Relaxed structures from a DFT study of Sb on Si's site next to interstitial Si in Si (Fd-3m)

They can include metastable forms and reference structures, such as a clean host or a free molecule. Learned potentials proposed many of the starting structures, and made any amorphous part.

A periodic cell (SbSi216, charge +2, net moment 1 μB), relaxed in HSE06:
217
Lattice="16.3327 0 0 0 0 16.3327 0 -16.3327 0" pbc="T T T"
Si 0.677 -15.646 0.689
Si 6.13 -15.647 0.69
Si 11.57 -15.649 0.679
Si 3.403 -12.92 0.688
Si 8.847 -12.926 0.68
Si 14.289 -12.926 0.682
Si 0.679 -10.206 0.682
Si 6.125 -10.205 0.683
Si 11.565 -10.207 0.682
Si 3.401 -7.49 0.69
Si 8.845 -7.486 0.683
Si 14.286 -7.492 0.686
Si 0.678 -4.769 0.689
Si 6.124 -4.766 0.687
Si 11.564 -4.768 0.686
Si 3.403 -2.041 0.69
Si 8.846 -2.042 0.696
Si 14.282 -2.043 0.691
Si 4.764 -14.285 2.042
Si 10.212 -14.286 2.034
Si 15.648 -14.285 2.044
Si 2.041 -11.561 2.044
Si 7.487 -11.565 2.04
Si 12.927 -11.566 2.04
Si 15.649 -8.851 2.037
Si 4.766 -8.845 2.043
Si 10.206 -8.846 2.042
Si 2.041 -6.127 2.045
Si 7.486 -6.126 2.045
Si 12.925 -6.128 2.042
Si 4.764 -3.405 2.045
Si 10.205 -3.406 2.045
Si 15.648 -3.404 2.043
Si 2.04 -0.677 2.043
Si 7.484 -0.679 2.043
Si 12.923 -0.678 2.044
Si 3.402 -15.648 3.397
Si 8.85 -15.648 3.385
Si 14.283 -15.645 3.399
Si 0.676 -12.921 3.4
Si 6.126 -12.925 3.398
Si 11.565 -12.924 3.397
Si 3.401 -10.198 3.399
Si 8.845 -10.205 3.402
Si 14.286 -10.202 3.396
Si 0.68 -7.497 3.391
Si 6.124 -7.485 3.404
Si 11.565 -7.485 3.403
Si 3.404 -4.766 3.403
Si 8.845 -4.765 3.404
Si 14.288 -4.767 3.397
Si 0.679 -2.041 3.397
Si 6.13 -2.045 3.398
Si 11.559 -2.04 3.396
Si 7.503 -14.281 4.743
Si 4.77 -11.552 4.748
Si 15.643 -6.148 4.74
Si 12.913 -3.409 4.746
Si 4.774 -0.674 4.744
Si 10.193 -0.681 4.747
Si 15.647 -0.679 4.749
Si 2.045 -14.281 4.752
Si 12.923 -14.285 4.757
Si 10.208 -11.564 4.76
Si 15.651 -11.553 4.753
Si 2.041 -8.843 4.762
Si 7.486 -8.843 4.762
Si 12.925 -8.847 4.76
Si 4.763 -6.125 4.763
Si 10.205 -6.126 4.763
Si 2.035 -3.404 4.754
Si 7.485 -3.405 4.762
Si 6.16 -15.661 6.09
Si 0.659 -15.629 6.103
Si 11.538 -15.641 6.098
Si 3.394 -12.9 6.099
Si 8.847 -12.922 6.119
Si 14.276 -12.901 6.102
Si 0.678 -10.199 6.12
Si 6.124 -10.201 6.122
Si 11.564 -10.202 6.121
Si 3.404 -7.485 6.122
Si 8.845 -7.484 6.123
Si 14.288 -7.491 6.121
Si 0.684 -4.802 6.086
Si 6.128 -4.769 6.12
Si 11.565 -4.766 6.122
Si 3.433 -2.057 6.095
Si 8.848 -2.045 6.117
Si 14.265 -2.03 6.09
Si 4.865 -14.201 7.392
Si 15.559 -3.502 7.386
Si 2.079 -0.669 7.416
Si 12.877 -0.692 7.444
Si 10.2 -14.283 7.483
Si 15.652 -14.243 7.456
Si 2.044 -11.553 7.481
Si 12.923 -11.557 7.485
Si 7.5 -11.549 7.478
Si 4.764 -8.843 7.483
Si 10.205 -8.844 7.482
Si 15.648 -8.846 7.484
Si 2.035 -6.134 7.484
Si 7.485 -6.126 7.483
Si 12.913 -6.142 7.479
Si 4.769 -3.407 7.481
Si 10.203 -3.408 7.481
Si 7.501 -0.676 7.479
Si 14.14 -15.516 8.717
Si 0.686 -2.205 8.683
Si 8.847 -15.646 8.847
Si 3.48 -15.486 8.772
Si 0.663 -12.891 8.842
Si 11.541 -12.9 8.841
Si 3.403 -10.198 8.847
Si 8.846 -10.192 8.846
Si 14.282 -10.197 8.845
Si 0.679 -7.491 8.847
Si 6.13 -7.491 8.843
Si 11.559 -7.493 8.848
Si 3.434 -4.793 8.831
Si 8.848 -4.771 8.843
Si 6.153 -2.065 8.823
Si 11.549 -2.04 8.848
Si 6.154 -12.895 8.858
Si 14.265 -4.798 8.858
Si 2.413 -0.958 9.931
Si 7.493 -14.283 10.207
Si 2.073 -14.205 10.193
Si 12.882 -14.243 10.227
Si 10.193 -11.551 10.212
Si 4.773 -11.546 10.207
Si 15.64 -11.548 10.214
Si 2.04 -8.846 10.211
Si 7.484 -8.845 10.209
Si 12.923 -8.844 10.21
Si 4.774 -6.144 10.214
Si 10.193 -6.141 10.207
Si 15.647 -6.139 10.209
Si 2.079 -3.472 10.219
Si 7.501 -3.409 10.212
Si 12.877 -3.444 10.196
Si 4.841 -0.689 10.199
Si 10.197 -0.678 10.21
Sb 15.57 -0.691 10.197
Si 0.805 -15.577 11.644
Si 6.137 -15.621 11.6
Si 11.551 -15.65 11.571
Si 3.423 -12.885 11.589
Si 8.845 -12.922 11.575
Si 14.294 -12.92 11.571
Si 0.677 -10.199 11.575
Si 6.13 -10.199 11.574
Si 11.57 -10.209 11.572
Si 3.402 -7.491 11.573
Si 8.85 -7.503 11.573
Si 14.283 -7.489 11.576
Si 0.659 -4.785 11.592
Si 6.16 -4.798 11.56
Si 11.538 -4.79 11.58
Si 8.847 -2.042 11.575
Si 14.14 -2.171 11.704
Si 3.48 -2.116 11.735
Si 4.756 -14.274 12.947
Si 10.202 -14.284 12.937
Si 2.035 -11.552 12.944
Si 7.484 -11.564 12.935
Si 12.929 -11.567 12.934
Si 10.212 -8.854 12.935
Si 4.764 -8.847 12.936
Si 15.648 -8.844 12.936
Si 2.045 -6.136 12.94
Si 7.503 -6.145 12.94
Si 12.923 -6.131 12.936
Si 10.2 -3.405 12.938
Si 7.493 -0.681 12.938
Si 15.648 -14.268 12.953
Si 4.865 -3.496 13.02
Si 15.652 -3.432 12.978
Si 2.072 -0.695 13.016
Si 12.882 -0.661 12.978
Si 3.423 -15.632 14.336
Si 8.845 -15.646 14.299
Si 14.294 -15.649 14.301
Si 0.681 -12.914 14.307
Si 6.127 -12.92 14.301
Si 11.569 -12.927 14.294
Si 3.403 -10.2 14.301
Si 8.847 -10.208 14.295
Si 14.289 -10.206 14.295
Si 0.676 -7.489 14.3
Si 6.126 -7.491 14.296
Si 11.565 -7.491 14.297
Si 3.394 -4.789 14.321
Si 8.847 -4.769 14.299
Si 14.276 -4.786 14.319
Si 0.663 -2.047 14.33
Si 6.154 -2.031 14.326
Si 11.541 -2.047 14.32
Si 2.035 -14.277 15.669
Si 7.484 -14.286 15.657
Si 12.929 -14.286 15.654
Si 4.762 -11.563 15.658
Si 10.207 -11.567 15.654
Si 15.648 -11.561 15.66
Si 2.041 -8.844 15.66
Si 7.487 -8.848 15.656
Si 12.927 -8.848 15.655
Si 4.77 -6.14 15.669
Si 10.208 -6.128 15.657
Si 15.651 -6.135 15.668
Si 2.044 -3.407 15.668
Si 7.5 -3.41 15.672
Si 12.923 -3.403 15.664
Si 4.773 -0.682 15.674
Si 10.193 -0.676 15.67
Si 15.64 -0.674 15.673

A periodic cell (SbSi216, charge +2, net moment 1 μB), relaxed in HSE06:
217
Lattice="16.3327 0 0 0 0 16.3327 0 -16.3327 0" pbc="T T T"
Si 11.554 -15.655 0.689
Si 0.684 -15.649 0.695
Si 6.157 -15.643 0.712
Si 3.41 -12.918 0.693
Si 8.848 -12.924 0.681
Si 14.288 -12.929 0.684
Si 0.683 -10.197 0.692
Si 6.125 -10.205 0.68
Si 11.567 -10.206 0.68
Si 3.404 -7.486 0.68
Si 8.845 -7.487 0.679
Si 14.285 -7.488 0.684
Si 0.677 -4.771 0.689
Si 6.127 -4.766 0.682
Si 11.558 -4.768 0.682
Si 3.414 -2.04 0.695
Si 8.848 -2.044 0.681
Si 14.284 -2.047 0.686
Si 4.769 -14.288 2.047
Si 10.201 -14.288 2.043
Si 15.648 -14.288 2.044
Si 2.042 -11.562 2.047
Si 7.485 -11.566 2.04
Si 12.924 -11.567 2.038
Si 4.765 -8.846 2.04
Si 10.205 -8.847 2.039
Si 15.647 -8.846 2.04
Si 2.043 -6.129 2.041
Si 7.486 -6.127 2.041
Si 12.924 -6.125 2.039
Si 4.77 -3.409 2.046
Si 10.204 -3.406 2.041
Si 15.649 -3.406 2.042
Si 2.045 -0.682 2.047
Si 12.923 -0.68 2.041
Si 7.499 -0.684 2.053
Si 3.406 -15.65 3.401
Si 14.284 -15.651 3.397
Si 8.844 -15.649 3.399
Si 0.679 -12.925 3.398
Si 6.126 -12.925 3.402
Si 11.564 -12.926 3.396
Si 3.405 -10.205 3.401
Si 8.845 -10.206 3.399
Si 14.285 -10.206 3.394
Si 0.68 -7.493 3.388
Si 6.125 -7.487 3.4
Si 11.564 -7.486 3.399
Si 3.405 -4.768 3.399
Si 8.845 -4.766 3.399
Si 14.284 -4.766 3.397
Si 0.679 -2.045 3.397
Si 6.126 -2.044 3.403
Si 11.562 -2.044 3.396
Si 15.64 -6.149 4.736
Si 10.19 -0.686 4.744
Si 15.645 -0.685 4.749
Si 2.046 -14.284 4.753
Si 7.488 -14.288 4.755
Si 12.922 -14.289 4.752
Si 4.767 -11.564 4.759
Si 10.203 -11.569 4.758
Si 15.65 -11.56 4.75
Si 12.922 -8.852 4.755
Si 2.042 -8.842 4.751
Si 7.485 -8.847 4.76
Si 4.763 -6.128 4.759
Si 10.204 -6.126 4.759
Si 2.037 -3.41 4.753
Si 7.486 -3.406 4.758
Si 12.921 -3.406 4.755
Si 4.763 -0.681 4.759
Si 6.135 -15.655 6.109
Si 0.673 -15.648 6.096
Si 11.53 -15.643 6.084
Si 3.404 -12.926 6.115
Si 8.841 -12.926 6.119
Si 14.279 -12.914 6.103
Si 0.677 -10.195 6.105
Si 6.125 -10.206 6.121
Si 11.562 -10.209 6.116
Si 3.406 -7.493 6.115
Si 8.844 -7.486 6.119
Si 14.285 -7.496 6.113
Si 0.682 -4.806 6.08
Si 6.128 -4.768 6.113
Si 11.564 -4.765 6.119
Si 3.4 -2.052 6.115
Si 8.842 -2.044 6.117
Si 14.278 -2.035 6.11
Si 15.671 -14.259 7.443
Si 15.612 -3.478 7.416
Si 12.879 -0.669 7.434
Si 4.785 -14.283 7.458
Si 10.197 -14.289 7.476
Si 7.484 -11.567 7.479
Si 12.924 -11.564 7.479
Si 2.052 -11.539 7.457
Si 10.201 -8.852 7.477
Si 4.767 -8.844 7.48
Si 15.648 -8.848 7.476
Si 2.036 -6.142 7.468
Si 7.484 -6.125 7.478
Si 12.915 -6.144 7.47
Si 4.775 -3.4 7.47
Si 10.201 -3.406 7.476
Si 2.043 -0.657 7.457
Si 7.486 -0.68 7.478
Si 14.178 -15.528 8.733
Si 0.706 -2.147 8.707
Si 3.445 -15.665 8.811
Si 8.843 -15.651 8.839
Si 0.669 -12.878 8.806
Si 6.13 -12.929 8.843
Si 11.548 -12.914 8.833
Si 3.409 -10.201 8.843
Si 8.84 -10.206 8.84
Si 14.283 -10.203 8.838
Si 0.683 -7.497 8.837
Si 6.13 -7.488 8.84
Si 11.558 -7.496 8.839
Si 3.439 -4.802 8.802
Si 8.842 -4.766 8.839
Si 14.282 -4.801 8.836
Si 6.131 -2.047 8.839
Si 11.556 -2.035 8.833
Si 15.147 -1.056 9.702
Si 2.185 -14.144 10.067
Si 7.49 -14.288 10.203
Si 12.888 -14.259 10.226
Si 10.196 -11.56 10.205
Si 4.79 -11.546 10.2
Si 15.652 -11.549 10.207
Si 2.045 -8.847 10.203
Si 7.485 -8.846 10.202
Si 12.921 -8.848 10.203
Si 15.644 -6.153 10.199
Si 4.774 -6.136 10.21
Si 10.182 -6.149 10.195
Si 2.087 -3.453 10.207
Si 12.861 -3.478 10.167
Si 7.487 -3.406 10.204
Si 4.787 -0.676 10.207
Si 10.195 -0.685 10.199
Si 0.414 -1.807 11.302
Si 6.14 -15.649 11.572
Si 11.541 -15.648 11.56
Sb 0.73 -15.548 11.618
Si 3.448 -12.886 11.588
Si 8.844 -12.925 11.566
Si 14.251 -12.878 11.557
Si 0.681 -10.196 11.568
Si 6.137 -10.197 11.571
Si 11.55 -10.195 11.564
Si 3.409 -7.493 11.565
Si 8.833 -7.493 11.567
Si 14.282 -7.497 11.57
Si 0.683 -4.816 11.57
Si 6.135 -4.771 11.564
Si 11.525 -4.806 11.57
Si 3.455 -2.053 11.577
Si 14.153 -2.147 11.593
Si 8.843 -2.045 11.566
Si 4.792 -14.282 12.933
Si 10.198 -14.284 12.933
Si 2.04 -11.553 12.928
Si 7.492 -11.562 12.93
Si 12.902 -11.539 12.94
Si 4.768 -8.847 12.93
Si 10.196 -8.842 12.929
Si 15.648 -8.847 12.933
Si 2.056 -6.146 12.944
Si 7.486 -6.129 12.931
Si 12.913 -6.142 12.923
Si 4.793 -3.422 12.948
Si 10.198 -3.41 12.924
Si 7.492 -0.682 12.932
Si 12.902 -0.657 12.93
Si 15.653 -3.453 12.975
Si 15.512 -14.144 13.072
Si 2.219 -0.719 13.106
Si 8.846 -15.65 14.293
Si 14.256 -15.665 14.332
Si 0.7 -12.886 14.335
Si 6.138 -12.918 14.297
Si 11.56 -12.926 14.292
Si 3.407 -10.203 14.294
Si 8.847 -10.205 14.293
Si 14.288 -10.201 14.296
Si 0.677 -7.493 14.296
Si 6.126 -7.487 14.292
Si 11.56 -7.493 14.293
Si 3.409 -4.77 14.296
Si 8.844 -4.768 14.292
Si 14.247 -4.802 14.326
Si 0.69 -2.053 14.342
Si 11.56 -2.052 14.287
Si 6.14 -2.04 14.302
Si 3.508 -15.605 14.396
Si 2.046 -14.282 15.679
Si 7.492 -14.288 15.656
Si 12.903 -14.283 15.673
Si 4.766 -11.566 15.653
Si 10.205 -11.564 15.654
Si 15.646 -11.546 15.677
Si 2.043 -8.847 15.656
Si 7.485 -8.846 15.652
Si 12.925 -8.844 15.655
Si 4.769 -6.129 15.656
Si 10.204 -6.128 15.651
Si 15.655 -6.136 15.662
Si 2.061 -3.422 15.68
Si 7.491 -3.409 15.657
Si 12.916 -3.4 15.662
Si 4.821 -0.689 15.709
Si 10.205 -0.681 15.65
Si 15.652 -0.676 15.674

A periodic cell (SbSi216, charge +1), relaxed in HSE06:
217
Lattice="16.3327 0 0 0 0 16.3327 0 -16.3327 0" pbc="T T T"
Si 11.546 -15.657 0.703
Si 0.717 -15.622 0.745
Si 6.127 -15.649 0.69
Si 3.406 -12.92 0.691
Si 8.844 -12.928 0.683
Si 14.296 -12.907 0.703
Si 0.683 -10.197 0.692
Si 6.126 -10.207 0.684
Si 11.567 -10.205 0.683
Si 3.406 -7.489 0.684
Si 8.846 -7.487 0.684
Si 14.288 -7.488 0.69
Si 0.676 -4.791 0.708
Si 6.128 -4.767 0.684
Si 11.559 -4.767 0.691
Si 14.261 -2.078 0.745
Si 3.43 -2.037 0.708
Si 8.837 -2.043 0.692
Si 4.765 -14.288 2.046
Si 2.041 -11.562 2.049
Si 7.485 -11.567 2.044
Si 4.766 -8.847 2.045
Si 10.206 -8.846 2.044
Si 7.487 -6.127 2.045
Si 12.927 -6.126 2.046
Si 10.201 -3.402 2.049
Si 10.196 -14.286 2.054
Si 15.645 -14.277 2.065
Si 12.925 -11.557 2.054
Si 15.651 -8.844 2.05
Si 2.047 -6.141 2.057
Si 4.78 -3.408 2.057
Si 15.656 -3.426 2.072
Si 2.065 -0.684 2.072
Si 7.483 -0.679 2.05
Si 12.916 -0.674 2.065
Si 8.842 -15.651 3.408
Si 3.418 -15.648 3.42
Si 14.288 -15.649 3.415
Si 0.682 -12.918 3.413
Si 6.126 -12.927 3.404
Si 11.567 -12.928 3.406
Si 3.405 -10.204 3.407
Si 8.845 -10.206 3.404
Si 14.29 -10.203 3.408
Si 0.682 -7.493 3.411
Si 6.125 -7.485 3.405
Si 11.566 -7.487 3.404
Si 3.405 -4.766 3.406
Si 8.843 -4.766 3.407
Si 14.287 -4.778 3.42
Si 0.683 -2.044 3.413
Si 6.132 -2.042 3.411
Si 11.557 -2.043 3.413
Si 2.043 -14.286 4.766
Si 7.488 -14.287 4.762
Si 12.925 -14.286 4.77
Si 4.766 -11.566 4.763
Si 10.206 -11.567 4.764
Si 15.651 -11.56 4.766
Si 2.046 -8.844 4.767
Si 7.485 -8.846 4.764
Si 12.926 -8.849 4.762
Si 4.765 -6.126 4.766
Si 10.205 -6.127 4.763
Si 15.654 -6.136 4.768
Si 2.045 -3.406 4.767
Si 7.483 -3.407 4.767
Si 12.926 -3.404 4.766
Si 4.775 -0.682 4.768
Si 10.199 -0.679 4.766
Si 15.652 -0.68 4.767
Si 6.134 -15.65 6.116
Si 0.682 -15.649 6.121
Si 11.559 -15.649 6.122
Si 3.406 -12.927 6.122
Si 8.846 -12.927 6.123
Si 14.288 -12.92 6.122
Si 0.682 -10.2 6.118
Si 6.125 -10.206 6.125
Si 11.566 -10.207 6.123
Si 3.403 -7.482 6.128
Si 8.845 -7.485 6.125
Si 14.289 -7.495 6.116
Si 0.684 -4.774 6.119
Si 6.121 -4.764 6.128
Si 11.566 -4.767 6.122
Si 3.413 -2.045 6.119
Si 8.839 -2.042 6.118
Si 14.288 -2.043 6.121
Si 4.781 -14.286 7.469
Si 10.203 -14.288 7.485
Si 15.655 -14.28 7.473
Si 2.047 -11.554 7.47
Si 7.487 -11.566 7.484
Si 12.927 -11.564 7.485
Si 4.765 -8.844 7.485
Si 10.205 -8.847 7.484
Si 15.654 -8.843 7.475
Si 2.046 -6.121 7.49
Si 7.483 -6.126 7.485
Si 12.925 -6.142 7.469
Si 4.76 -3.407 7.49
Si 10.193 -3.408 7.47
Si 15.65 -3.414 7.465
Si 2.053 -0.678 7.465
Si 7.482 -0.682 7.475
Si 12.919 -0.683 7.473
Si 3.434 -15.659 8.815
Si 8.83 -15.648 8.832
Si 14.259 -15.62 8.818
Si 0.676 -12.902 8.819
Si 6.128 -12.927 8.843
Si 11.559 -12.92 8.844
Si 3.405 -10.204 8.845
Si 8.843 -10.204 8.845
Si 14.287 -10.191 8.832
Si 0.684 -7.491 8.836
Si 6.121 -7.482 8.846
Si 11.566 -7.489 8.843
Si 8.843 -4.766 8.845
Si 14.298 -4.795 8.815
Si 0.698 -2.059 8.803
Si 6.13 -2.045 8.836
Si 11.541 -2.037 8.819
Si 3.391 -4.752 8.858
Si 2.127 -14.214 10.123
Si 12.853 -3.488 10.122
Si 15.66 -0.689 10.11
Si 7.484 -14.286 10.206
Si 12.917 -14.278 10.206
Si 4.78 -11.554 10.202
Si 10.201 -11.562 10.208
Si 15.656 -11.539 10.185
Si 2.045 -8.843 10.204
Si 7.483 -8.844 10.204
Si 12.925 -8.845 10.206
Si 4.76 -6.121 10.204
Si 10.193 -6.141 10.202
Si 15.65 -6.145 10.197
Si 2.024 -3.385 10.225
Si 7.482 -3.406 10.204
Si 4.784 -0.678 10.197
Si 10.178 -0.684 10.185
Si 11.505 -15.622 11.532
Si 0.755 -15.513 11.495
Si 14.261 -12.866 11.532
Si 14.152 -2.116 11.495
Si 6.128 -15.649 11.568
Si 3.431 -12.902 11.573
Si 8.837 -12.918 11.567
Si 0.683 -10.198 11.567
Si 6.132 -10.2 11.568
Si 11.557 -10.198 11.567
Si 3.413 -7.491 11.566
Si 8.839 -7.493 11.568
Si 14.288 -7.489 11.568
Si 0.698 -4.808 11.551
Si 6.13 -4.774 11.566
Si 11.541 -4.791 11.573
Si 3.447 -2.059 11.551
Si 8.837 -2.044 11.567
Si 16.216 -1.244 12.366
Si 15.771 -14.104 12.812
Si 12.743 -0.799 12.812
Si 4.777 -14.28 12.928
Si 10.184 -14.277 12.937
Si 7.483 -11.56 12.931
Si 2.065 -11.539 12.926
Si 12.916 -11.545 12.937
Si 4.775 -8.843 12.929
Si 10.199 -8.844 12.931
Si 15.652 -8.843 12.93
Si 2.053 -6.145 12.932
Si 7.482 -6.135 12.929
Si 12.919 -6.138 12.928
Si 15.66 -3.5 12.922
Si 4.784 -3.414 12.932
Si 10.178 -3.426 12.926
Si 2.14 -0.688 12.922
Si 7.482 -0.68 12.93
Sb 14.358 -15.719 14.224
Si 3.432 -15.62 14.323
Si 8.834 -15.649 14.295
Si 0.717 -12.866 14.321
Si 6.127 -12.92 14.294
Si 11.546 -12.907 14.286
Si 3.418 -10.191 14.295
Si 8.842 -10.203 14.292
Si 14.288 -10.195 14.295
Si 0.682 -7.489 14.294
Si 6.134 -7.495 14.293
Si 11.559 -7.488 14.294
Si 3.434 -4.795 14.284
Si 8.83 -4.778 14.295
Si 14.259 -4.792 14.323
Si 11.505 -2.078 14.321
Si 6.128 -2.043 14.294
Si 0.755 -2.116 14.43
Si 2.043 -14.278 15.665
Si 7.48 -14.286 15.657
Si 12.858 -14.219 15.724
Si 4.765 -11.564 15.655
Si 10.196 -11.557 15.657
Si 15.645 -11.545 15.666
Si 2.043 -8.845 15.657
Si 7.488 -8.849 15.656
Si 12.925 -8.841 15.657
Si 4.781 -6.142 15.657
Si 10.203 -6.126 15.655
Si 15.655 -6.138 15.664
Si 2.127 -3.488 15.729
Si 7.484 -3.404 15.657
Si 12.917 -3.404 15.665
Si 4.777 -0.683 15.664
Si 10.184 -0.674 15.666
Si 15.771 -0.799 15.839

A periodic cell (SbSi216, charge +1), relaxed in HSE06:
217
Lattice="16.3327 0 0 0 0 16.3327 0 -16.3327 0" pbc="T T T"
Si 6.166 -15.651 0.721
Si 11.574 -15.652 0.678
Si 0.684 -15.648 0.688
Si 3.416 -12.916 0.693
Si 8.854 -12.938 0.7
Si 14.294 -12.934 0.678
Si 0.688 -10.189 0.685
Si 6.133 -10.208 0.688
Si 11.57 -10.225 0.697
Si 3.409 -7.487 0.686
Si 8.848 -7.486 0.684
Si 14.289 -7.473 0.672
Si 0.675 -4.795 0.711
Si 6.125 -4.762 0.68
Si 11.566 -4.751 0.68
Si 3.402 -2.036 0.682
Si 8.848 -2.036 0.677
Si 14.297 -2.036 0.67
Si 4.775 -14.289 2.05
Si 15.652 -14.288 2.045
Si 2.048 -11.556 2.043
Si 7.492 -11.573 2.047
Si 10.205 -8.857 2.041
Si 4.77 -8.849 2.044
Si 15.65 -8.839 2.027
Si 7.486 -6.125 2.04
Si 12.922 -6.133 2.022
Si 4.768 -3.397 2.036
Si 10.199 -3.395 2.038
Si 15.652 -3.401 2.037
Si 2.044 -0.678 2.047
Si 12.935 -0.679 2.038
Si 10.222 -14.3 2.06
Si 12.932 -11.591 2.057
Si 2.05 -6.134 2.051
Si 7.53 -0.678 2.085
Si 14.295 -15.655 3.406
Si 3.404 -15.644 3.405
Si 11.583 -12.957 3.435
Si 0.681 -12.917 3.395
Si 6.145 -12.938 3.409
Si 3.417 -10.211 3.406
Si 8.852 -10.217 3.407
Si 14.291 -10.201 3.387
Si 0.687 -7.499 3.379
Si 6.129 -7.486 3.403
Si 11.564 -7.49 3.39
Si 3.411 -4.758 3.396
Si 8.843 -4.761 3.398
Si 14.293 -4.795 3.365
Si 0.679 -2.042 3.403
Si 6.122 -2.036 3.403
Si 11.566 -2.04 3.394
Si 8.908 -15.665 3.463
Si 15.662 -11.542 4.749
Si 12.924 -8.851 4.75
Si 2.058 -8.824 4.736
Si 15.648 -6.16 4.724
Si 10.194 -6.14 4.749
Si 12.9 -3.467 4.69
Si 2.036 -14.279 4.756
Si 7.505 -14.3 4.777
Si 12.959 -14.312 4.809
Si 4.78 -11.579 4.761
Si 10.214 -11.581 4.769
Si 7.486 -8.857 4.76
Si 4.773 -6.115 4.758
Si 2.044 -3.407 4.754
Si 7.483 -3.395 4.754
Si 4.758 -0.676 4.767
Si 15.639 -0.693 4.766
Si 10.296 -0.683 4.851
Si 14.288 -2.167 6.024
Si 6.123 -15.652 6.129
Si 0.663 -15.634 6.114
Si 8.88 -12.957 6.138
Si 3.406 -12.922 6.12
Si 14.296 -12.885 6.118
Si 0.685 -10.151 6.082
Si 6.142 -10.226 6.125
Si 11.563 -10.202 6.118
Si 3.428 -7.492 6.113
Si 8.835 -7.49 6.119
Si 14.282 -7.491 6.107
Si 0.714 -4.843 6.064
Si 6.125 -4.751 6.121
Si 11.549 -4.784 6.104
Si 3.388 -2.037 6.127
Si 8.839 -2.04 6.121
Si 11.719 -15.7 6.274
Si 2.111 -11.434 7.41
Si 15.64 -3.528 7.367
Si 4.754 -14.295 7.491
Si 10.254 -14.312 7.514
Si 15.744 -14.153 7.451
Si 7.502 -11.591 7.487
Si 12.931 -11.541 7.486
Si 10.195 -8.851 7.478
Si 4.798 -8.837 7.474
Si 15.652 -8.83 7.474
Si 2.062 -6.149 7.472
Si 7.467 -6.133 7.477
Si 12.909 -6.143 7.464
Si 10.136 -3.467 7.455
Si 4.759 -3.392 7.481
Si 2.006 -0.665 7.47
Si 7.483 -0.679 7.49
Si 13.016 -0.977 7.571
Si 0.766 -12.742 8.744
Si 0.562 -2.061 8.704
Si 8.851 -15.655 8.85
Si 6.123 -12.934 8.848
Si 3.441 -10.158 8.846
Si 8.832 -10.201 8.846
Si 14.29 -10.18 8.845
Si 0.682 -7.48 8.839
Si 6.117 -7.473 8.844
Si 11.552 -7.491 8.837
Si 3.389 -4.751 8.826
Si 8.81 -4.795 8.848
Si 14.27 -4.794 8.824
Si 11.47 -2.167 8.843
Si 3.381 -15.66 8.854
Si 11.563 -12.885 8.851
Si 6.115 -2.036 8.852
Si 14.735 -1.013 9.29
Si 14.838 -15.065 9.393
Si 2.134 -14.088 10.094
Si 7.49 -14.288 10.207
Si 4.789 -11.539 10.203
Si 10.194 -11.542 10.217
Si 15.654 -11.532 10.209
Si 2.047 -8.828 10.205
Si 7.472 -8.839 10.205
Si 12.919 -8.83 10.207
Si 10.169 -6.16 10.202
Si 4.753 -6.11 10.202
Si 15.643 -6.129 10.197
Si 12.813 -3.528 10.195
Si 1.986 -3.375 10.16
Si 7.482 -3.401 10.207
Si 4.758 -0.676 10.227
Si 10.211 -0.693 10.194
Si 12.896 -14.153 10.299
Si 0.143 -14.787 11.031
Si 14.149 -2.061 11.45
Sb 0.543 -0.862 11.431
Si 0.658 -4.744 11.545
Si 6.134 -15.648 11.572
Si 11.558 -15.634 11.551
Si 3.44 -12.867 11.59
Si 8.84 -12.917 11.569
Si 0.682 -10.179 11.57
Si 6.13 -10.189 11.575
Si 11.527 -10.15 11.573
Si 3.397 -7.465 11.568
Si 8.824 -7.498 11.575
Si 14.284 -7.48 11.57
Si 6.156 -4.795 11.563
Si 11.509 -4.843 11.602
Si 3.481 -2.134 11.573
Si 8.849 -2.042 11.567
Si 14.189 -12.742 11.653
Si 4.789 -14.265 12.923
Si 10.201 -14.278 12.924
Si 7.488 -11.556 12.936
Si 2.047 -11.529 12.935
Si 4.763 -8.827 12.929
Si 10.181 -8.824 12.946
Si 15.65 -8.828 12.935
Si 2.033 -6.099 12.92
Si 7.496 -6.134 12.938
Si 12.917 -6.149 12.949
Si 4.821 -3.467 12.94
Si 10.2 -3.407 12.932
Si 15.606 -3.375 12.874
Si 7.492 -0.678 12.931
Si 12.915 -0.665 12.894
Si 15.539 -14.087 13.022
Si 12.855 -11.434 12.999
Si 2.299 -0.874 13.187
Si 14.299 -15.66 14.268
Si 8.85 -15.644 14.291
Si 0.703 -12.866 14.328
Si 6.138 -12.916 14.303
Si 11.565 -12.922 14.294
Si 3.411 -10.184 14.299
Si 8.851 -10.211 14.304
Si 14.291 -10.158 14.329
Si 0.68 -7.465 14.285
Si 6.131 -7.487 14.296
Si 11.558 -7.492 14.316
Si 3.41 -4.779 14.298
Si 8.841 -4.758 14.299
Si 14.272 -4.751 14.277
Si 6.127 -2.035 14.29
Si 11.572 -2.037 14.276
Si 3.472 -15.577 14.36
Si 0.686 -2.134 14.368
Si 12.936 -14.295 15.642
Si 15.647 -6.11 15.641
Si 12.926 -3.392 15.647
Si 10.212 -0.676 15.646
Si 15.673 -0.676 15.645
Si 2.035 -14.265 15.677
Si 7.495 -14.289 15.663
Si 4.767 -11.557 15.655
Si 10.206 -11.579 15.668
Si 15.648 -11.538 15.677
Si 2.041 -8.828 15.65
Si 7.489 -8.849 15.658
Si 12.919 -8.837 15.686
Si 4.771 -6.134 15.658
Si 10.203 -6.115 15.661
Si 2.053 -3.467 15.709
Si 7.481 -3.397 15.656
Si 4.8 -0.671 15.688
